GGA-PBEsol predicts that CsO₃V(010) (Pbcm) (12.1-Å-thick slab) has a computed min. direct gap of 2.964 eV.